Formula & Symmetry & System & Theory & Remark & Result \\
\hline
the first intermediate in the aqueous oxidation of the Si-Si bond of Si(SiH3)F2-SiH3 (a cluster model of silicon) by HO2⁻ & - & 3 further explicit waters, etchant at 1 mol/L, multistep oxidation; at this point: adduct & ωB97M-V/SMD//B3LYP-D4 & - & Si-Si Wiberg bond order (bond to the leaving group) 0.93; IAO atomic charge at the Si centre 1.16 e; q_IAO(leaving Si) 0.33 e; Wiberg bond index of the newly formed Si–O bond 0.33 \\
gas-phase dissociative electron attachment e⁻ + InH(OiPr) → InH⁻ + OiPr & - & - & B2GP-PLYP-D3(BJ)//ωB97X-D3(BJ) & not checked against measurements & 0 K thermochemical threshold energy 1.71 eV \\
gaseous GaCl(NEtMe) & - & name: chloro(ethylmethylamido)gallium & ωB97M-V//ωB97X-D3(BJ) & - & E(anion, optimized) − E(anion, neutral geometry) -0.72 eV \\
antipolar orthorhombic (Pbca) HfO2 with Ca on 3.12% of the cation sites and compensating vacancies on 1.56% of the O sites & - & clamped to the polar phase's (001) plane at -3% biaxial strain, in its own lowest orientation, one quasi-random Hf31CaO63 cell & r²SCAN+rVV10 & - & cell volume divided by the number of cation sites 32.61 Å3; average in-plane stress (positive = tensile, negative = compressive) -4.3 GPa \\
near-interface C dangling bond with three Si back-bonds at SiO2 on both polar faces of 4H-SiC, in model 3 & - & depth 0.9 Å in the 4H-SiC, SiO2 on C-face (000-1), interface 2 & TASK & one site in one model; one charge is only metastable; the same calculation in HSE06 failed its lab check & +1/0 trap level above the valence band edge of 4H-SiC -0.33 eV \\
tetragonal P42/nmc HfO2 co-doped with V on 6.25% of cation sites and N on 3.12% of anion sites & - & cell and ions relaxed to zero stress, single Hf30V2O62N2 SQS cell & r²SCAN+rVV10 & - & cell volume divided by the number of cation sites 33.02 Å3 \\
CH2N* -> HCN* + H* on IrSi(011) with Si termination, in the b < a < c setting & - & - & RPBE//rev-vdW-DF2 & - & energy barrier for the surface reaction from the adsorbed initial state 1.43 eV \\
breaking of the Si-O bond in a cluster model of SiO2, Si(OH)3-OSiH3, on reaction with HF2⁻ in the aqueous phase & - & no further explicit waters, etchant at 1 mol/L, associative path & B3LYP-D4/C-PCM & this method missed its lab check; with so few waters the separated reactants lie too high, so the etchant seems too reactive & Gibbs free energy at 25 °C of the upper point relative to the lower point (points taken from the ωB97M-V barrier) 54.9 kJ/mol \\
acetylacetone (enol) adsorbed on α-cristobalite SiO2(101) with 4.9 Si-CH3 per nm² & - & coverage 0.61 per nm², reacted: C6H11O2 (with CH3 from the surface, on Si), 1 O-H bond opened and 1 O-H bond formed & RPBE-D3//r²SCAN+rVV10 & not checked against measurements; other products may be lower & reactive adsorption energy from the gas (negative if exothermic) -0.46 eV \\
neutral Ar atom interacting with a neutral Rh atom in vacuum & - & lowest-lying state found, unrestricted orbitals & scalar-relativistic LDA & unlike r2SCAN's & net number of unpaired electrons at 0.25 Å 1; net number of unpaired electrons at 2.6 Å 1; net number of unpaired electrons at 2.8 Å 1; net number of unpaired electrons at 3 Å 1 \\
amorphous In-Zn-O with In:Zn = 2:1 & - & O atom (bonded to 3 In and 1 Zn; 2.67 Å from the defect) at interstitial H (charge -1; as H on metal; nearest metals In at 1.8 Å, In at 2.1 Å, In at 2.7 Å, Zn at 3.1 Å and Zn at 3.4 Å) & r²SCAN & such values missed their lab check; a learned potential made the glass; usually not the lowest form at this charge & ¹⁷O quadrupole coupling constant (C_Q) 2.90 MHz; ηQ 0.88 \\
4H-SiC & - & interstitial nickel, 4H polytype, neutral charge state, defect concentration 1 × 10²⁰ cm⁻³, directionally averaged & PBEsol (partly with r²SCAN force constants) + T-matrix and Boltzmann transport & the same calculation in r2SCAN missed its lab check; from a small supercell, whose images affect the defect strongly & lattice thermal conductivity at room temperature with a boundary scattering length of 20 nm 25.8 W/(m·K); lattice thermal conductivity at room temperature with a boundary scattering length of 100 nm 56.2 W/(m·K); lattice thermal conductivity at room temperature with a boundary scattering length of 1000 nm 96.2 W/(m·K) \\
amorphous-phase MgAl2O4 & - & reaction Al-O + H2O → Al-OH + H-O of one molecule with one Al-O bond, at one 1.91 Å bond picked as typical, with the attacked Al bonded to 6 O, and the leaving O to 3 Al and 1 Mg at angles of 91°, 95° and 166° to the bond, at the transition state & r²SCAN+rVV10 & a learned potential made the glass; other bonds change too & Bader charge on the attacked Al atom 2.50 e; net Bader charge on the departing O -1.61 e; q_Bader(O of the molecule) -1.44 e; net atomic charge of the transferred H from Bader analysis 0.61 e \\
Rh & Fm-3m & Ni on Rh's site & RPBE & it's magnetic in only some functionals & m_loc(Ni defect), sign relative to the total moment of the cell 0.00 μ_B \\
neutral Ar atom interacting with a neutral Bi atom in vacuum & - & most stable electronic state found, E = 0 for the dissociated atoms & scalar-relativistic CCSD(T) & not checked against measurements; lacks spin-orbit coupling, which matters here & interaction potential at an internuclear distance of 2.8 Å 0.752 eV; interaction potential at an internuclear distance of 3 Å 0.407 eV; interaction potential at an internuclear distance of 3.25 Å 0.179 eV; interaction potential at an internuclear distance of 3.5 Å 0.069 eV; interaction potential at an internuclear distance of 3.75 Å 0.019 eV \\
amorphous Ga-Zn-O with Ga:Zn = 1:1 & - & Ga atom (bonded to 5 O; 3.24 Å from the defect) at interstitial H (charge -1; as H on metal; nearest metals Ga at 1.6 Å, Zn at 2.4 Å, Ga at 3.0 Å, Ga at 3.2 Å and Zn at 3.3 Å) & r²SCAN & such values missed their lab check; a learned potential made the glass; usually not the lowest form at this charge & ⁷¹Ga quadrupolar coupling constant C_Q 23.7 MHz; ηQ 0.48 \\
hydrogenated amorphous silicon carbonitride (SiCN:H) with 39% H (modelled as Si36N22C28H54) & - & one N2 molecule, at one cell's bottleneck, in a ring of 12 Si, 5 C and 7 N atoms, centred 1.42 Å from the nearest atom of the undisturbed glass, closest contact N to H 2.06 Å, at the transition state & r²SCAN+rVV10 & the glass is a bond-switching model & highest harmonic frequency of the guest (host atoms fixed) 2470 cm^-1; 2nd highest harmonic frequency from the guest-only partial Hessian 290 cm^-1; 3rd largest harmonic wavenumber of the guest species with the host immobilized 250 cm^-1; 4th highest harmonic normal-mode frequency of the gas species with the glass network fixed 210 cm^-1; 5th highest harmonic normal-mode frequency of the gas species with the glass network fixed 180 cm^-1 \\
H-terminated Si0.5Ge0.5(100)-(2×1) (one H per dimer atom) & - & surface Si atom (bonded to 3 Ge, and to Hf of the adsorbate; 0.2 Å above the adsorbate-free surface's top heavy atom) beside the adsorbed product of the step Si-H* + Hf(NEtMe)4 → Si-Hf(NEtMe)3* + HNEtMe, surface coverage 0.82 nm⁻² & r²SCAN+rVV10 & one random arrangement of the alloy; the product may have lower forms & length of the shortest silicon–germanium bond 2.41 Å; length of the longest silicon–germanium bond 2.47 Å; Si–Hf bond length to the adsorbate 2.78 Å \\
phosphosilicate glass with one P to eight Si (modelled as Si32P4O74) & - & reaction Si-O + H2O → Si-OH + H-O of one molecule with one Si-O bond, at one 1.62 Å bond picked as typical, with the attacked Si bonded to 4 O, and the leaving O to 2 Si at an angle of 137° to the bond, before the molecule comes & r²SCAN+rVV10 & the glass is a bond-switching model & Bader charge on the attacked Si atom 3.26 e; net Bader charge on the departing O -1.63 e \\
Si_Rh at the Σ5 (310)[001] STGB of CsCl-type RhAl & - & solute concentration at the boundary of 1 atom/0.84 nm² & RPBE & not checked against measurements & solute-induced change in the work of separation per solute atom in the Rice-Wang model, lowest-energy site on either fracture surface (negative = embrittling) -0.78 eV \\
SiHCl3/δ-Ni2Si(100) (Ni-terminated, axes b < a < c) & - & - & detailed balance with unit sticking on r²SCAN+rVV10//rev-vdW-DF2 & the same calculation in rev-vdW-DF2 missed its lab check on binding energies; some starts fell apart, so it may be short-lived & log10 of the thermal desorption rate constant k_des in s⁻¹ at 200 °C -2.3; log10 of the thermal desorption rate constant k_des in s⁻¹ at 300 °C 1.0; log10 of the thermal desorption rate constant k_des in s⁻¹ at 400 °C 3.2 \\
gaseous ReCl2 & - & name: rhenium dichloride & ωB97M-V without VV10//ωB97X-D3(BJ) & not checked against measurements & average static electronic dipole polarizability 10.3 Å3 \\
the reaction IrO* → Ir* + O* on Ir(111) & - & - & r²SCAN+rVV10//rev-vdW-DF2 & the same calculation in rev-vdW-DF2 missed its lab check; a much lower path may exist & energy barrier for the surface reaction from the adsorbed initial state 1.81 eV \\
Nb & - & - & r²SCAN+SOC & not checked against measurements & (ħω_p)² 85.6 eV² \\